compound, space group, system, method, remark, result, observed
MoTa2S8, Cmmm, -, GGA-PBE, -, volume 25.6 Å³/atom, -
AgCu6In5, P3m1, at 8 GPa, GGA-PBEsol, -, density of states within about 0.4 eV of the Fermi level 0.331 states/eV per atom, -
In4Ag3, I4/mmm, -, GGA-PBEsol, -, volume 21.3 Å³/atom, -
NbTaAu2S6, Pmc2_1, -, GGA-PBE, -, calculated band gap 0.19 eV, -
Nb2Se5, I4/mmm, at 4 GPa, GGA-PBE, -, volume 35.5 Å³/atom, -
anatase TiO2, I41/amd, -, WC, doubtful: it includes the strain energy of another functional's geometry, formation energy -3.11 eV/atom, "formation enthalpy -940 kJ/mol, or -3.25 eV/atom (anatase, 298 K)"
HfVTiS6, -, atomically thin sheet, GGA-PBE, -, magnetic moment 0.11 μB/atom, -
HfWZr2Si4, Pm, -, r²SCAN, -, volume 16.4 Å³/atom, -
ordered Mg0.5Zn0.5O, P3m1, +2% biaxial strain in the (0001) plane, rigid-ion Morse (force field), -, volume 11.9 Å³/atom, -
Hf2SnSiO8, Pm, -, GGA-PBEsol, -, volume 11.2 Å³/atom, -
Ti2HfN2O, I4mm, -, MACE-MPA-0 (machine-learned potential), -, bulk modulus 252 GPa, -
1H-CaAlSi, P-6m2, +0.5% biaxial strain in the (0001) plane, GGA-PBE, -, volume 22.5 Å³/atom, -